Crystal & Space group & Theory & Result \\
\hline
AuNiCr$_{2}$ & P4/mmm, tetragonal & LDA & theoretical E$_{g}$ 0.0 eV \\
In$_{2}$Al$_{2}$NPAs$_{2}$ & Amm2, orthorhombic & PBEsol & energy relative to the Pmm2 ordering -11.06 meV/atom \\